When I6PbPd in No. 166 (biaxial ε∥ = +0.75%, (0001) plane) is calculated with r2SCAN, the cell parameter a is 12.45 Å, the unit-cell parameter c is 7.727 Å, the mass density is 5.167 g/cm^3, the average nearest-neighbor distance ⟨dNN⟩ is 2.800 Å, the shortest bond length from I to its first coordination sphere is 2.738 Å and the d_max from I to its first coordination shell is 2.738 Å.
When GeHfMg2O6 in No. 146 (+2.4% [0001] uniaxial strain) is calculated with r2SCAN, the computed Eg^dir is 4.745 eV.